DFT results

TiV2N in P4/nmm, (100) surface, 4.5 Å film; PET-MAD-S 1.6 (machine-learned potential); surface formation energy: 3.01 J/m^2
ZrMoGe(100) slab in Pnma, no. 62, 7.0 Å thin film; DFT (LDA) (remark: doubtful: it includes the strain energy of another functional's geometry); surface formation energy: 2.93 J/m^2
Ga4BP5(11-20) slab in R3m, no. 160, 7.4 Å thin film; hybrid DFT (HSE06); surface formation energy: 0.68 J/m^2
YbGa(110) slab in Pm-3m, no. 221, 12.4 Å thin film; hybrid DFT (HSE06) (remark: doubtful: it includes the strain energy of another functional's geometry); surface formation energy: 0.83 J/m^2
Y2NiZn(110) slab in P4/mmm, no. 123, 9.7 Å thin film; hybrid DFT (HSE06) (remark: doubtful: it includes the strain energy of another functional's geometry); surface formation energy: 1.12 J/m^2
Sc3CoCu2(010) slab in Cmmm, no. 65, 20.2 Å thin film; hybrid DFT (HSE06) (remark: doubtful: it includes the strain energy of another functional's geometry); surface formation energy: 1.26 J/m^2
Mg2Y(001) slab in I41/amd, no. 141, 13.8 Å thin film; SevenNet-0 (machine-learned potential); surface formation energy: 0.65 J/m^2
ScNi4As2(001) slab in P42/mnm, no. 136, 9.3 Å thin film; hybrid DFT (HSE06) (remark: doubtful: it includes the strain energy of another functional's geometry); surface formation energy: 1.70 J/m^2
MoCo8 in I4/mmm, (001) surface, 3.5 Å film; PET-OMat-S (machine-learned potential); surface formation energy: 2.65 J/m^2
YAsO(100) slab in Imm2, no. 44, 7.8 Å thin film; BLYP (remark: doubtful: it includes the strain energy of another functional's geometry); surface formation energy: 0.52 J/m^2
Cs2SnBrI3(100) slab in Immm, no. 71, 8.6 Å thin film; hybrid DFT (HSE06) (remark: doubtful: the k-mesh, or the interpolation on it, may be too coarse); surface formation energy: 0.09 J/m^2
FeCo4Ni4(001) slab in I4/mmm, no. 139, 6.9 Å thin film; DFT (r2SCAN); surface formation energy: 2.55 J/m^2
ScRuNiZn(110) slab in F-43m, no. 216, 4.3 Å thin film; DFT-PBEsol; surface formation energy: 1.54 J/m^2
MgYAu2Zn2(11-20) slab in P-3m1, no. 164, 8.9 Å thin film; DFT (r2SCAN); surface formation energy: 1.22 J/m^2
molybdenum monophosphide(110) slab in I41md, no. 109, 7.9 Å thin film; hybrid DFT (HSE06) (remark: doubtful: it includes the strain energy of another functional's geometry); surface formation energy: 2.23 J/m^2
RuPSe(010) slab in P21/c, no. 14, 8.9 Å thin film; rev-vdW-DF2 (remark: doubtful: it includes the strain energy of another functional's geometry); surface formation energy: 1.46 J/m^2
ScZr4N5(110) slab in I4/m, no. 87, 15.2 Å thin film; PET-MAD-S 1.6 (machine-learned potential); surface formation energy: 2.41 J/m^2
MgZrSe2 in P63/mmc, (10-10) surface, 9.6 Å film; hybrid DFT (HSE06) (remark: doubtful: it includes the strain energy of another functional's geometry); surface formation energy: 1.08 J/m^2
ZrTi5(10-10) slab in P-62m, no. 189, 4.4 Å thin film; PET-OMAD-S (machine-learned potential); surface formation energy: 1.95 J/m^2
Co3Cu in P4/mmm, (110) surface, 5.2 Å film; DFT-PBEsol; surface formation energy: 2.64 J/m^2
Na2Li2PbSb2 in R-3m, (0001) surface, 8.4 Å film; DFT (r2SCAN); surface formation energy: 0.23 J/m^2
CaInN in P4/nmm, (100) surface, 10.9 Å film; DFT (r2SCAN); surface formation energy: 0.94 J/m^2
Co2Ag3Cu(11-20) slab in P3m1, no. 156, 8.1 Å thin film; BEEF-vdW (remark: doubtful: it includes the strain energy of another functional's geometry); surface formation energy: 0.85 J/m^2
FePt4Pd4(110) slab in I4/mmm, no. 139, 5.8 Å thin film; hybrid DFT (HSE06) (remark: doubtful: it includes the strain energy of another functional's geometry); surface formation energy: 1.68 J/m^2